VRe4C3 (space group P-6m2, hexagonal), Cu at infinite dilution by r2SCAN meta-GGA → heat of solution of Cu 1.91 eV, heat of solution of Cu at saturation 1.91 eV, change of volume by one atom of Cu 0.5 Å³, excess of the heat at saturation over that from the element 0.00 eV
Mo2Si (space group I4/mcm), dilute Cu solute by r2SCAN meta-GGA → heat of solution of Cu 0.86 eV, heat of solution of Cu at saturation 0.86 eV, change of volume by one atom of Cu -0.1 Å³, excess of the heat at saturation over that from the element 0.00 eV
Mn2Co3As (space group P-3m1), dilute Cu solute by r2SCAN meta-GGA → heat of solution of Cu 0.59 eV, heat of solution of Cu at saturation 0.59 eV, change of volume by one atom of Cu 6.7 Å³, excess of the heat at saturation over that from the element 0.00 eV
Ta2W4Mo3 (space group P3m1), dilute Cu solute by r2SCAN meta-GGA → heat of solution of Cu 1.73 eV, heat of solution of Cu at saturation 1.73 eV, change of volume by one atom of Cu -2.4 Å³, excess of the heat at saturation over that from the element 0.00 eV
Ta2Fe3Si (space group P63/mmc, hexagonal), Cu at infinite dilution by r2SCAN meta-GGA → heat of solution of Cu 0.24 eV, heat of solution of Cu at saturation 0.24 eV, change of volume by one atom of Cu 0.8 Å³, excess of the heat at saturation over that from the element 0.00 eV
HfTiC2 (space group R-3m), dilute Cu solute by r2SCAN meta-GGA → heat of solution of Cu 1.86 eV, heat of solution of Cu at saturation 1.86 eV, change of volume by one atom of Cu 9.6 Å³, excess of the heat at saturation over that from the element 0.00 eV
Hf4Zr2N5 (space group C2/m, monoclinic), Cu at infinite dilution by r2SCAN meta-GGA → heat of solution of Cu 1.61 eV, heat of solution of Cu at saturation 2.06 eV, change of volume by one atom of Cu 12.1 Å³, excess of the heat at saturation over that from the element 0.45 eV
HfTa2C3 (space group Immm), dilute Cu solute by DFT (PBEsol) → heat of solution of Cu 2.85 eV, heat of solution of Cu at saturation 2.85 eV, change of volume by one atom of Cu 8.5 Å³, excess of the heat at saturation over that from the element 0.00 eV
Hf3WC4 (space group Cmmm, orthorhombic), Cu at infinite dilution by r2SCAN meta-GGA → heat of solution of Cu 2.21 eV, heat of solution of Cu at saturation 2.21 eV, change of volume by one atom of Cu 9.2 Å³, excess of the heat at saturation over that from the element 0.00 eV
Ti7N6 (space group R-3, rhombohedral), Cu at infinite dilution by r2SCAN meta-GGA → heat of solution of Cu 2.81 eV, heat of solution of Cu at saturation 2.81 eV, change of volume by one atom of Cu 0.4 Å³, excess of the heat at saturation over that from the element 0.00 eV
Fe7Co9 (space group Pm-3m, cubic), Cu at infinite dilution by r2SCAN meta-GGA → heat of solution of Cu 0.18 eV, heat of solution of Cu at saturation 0.18 eV, change of volume by one atom of Cu -0.1 Å³, excess of the heat at saturation over that from the element 0.00 eV
Ti2B2C (space group R-3m, rhombohedral), Cu at infinite dilution by r2SCAN meta-GGA → heat of solution of Cu 1.94 eV, heat of solution of Cu at saturation 1.94 eV, change of volume by one atom of Cu 8.9 Å³, excess of the heat at saturation over that from the element 0.00 eV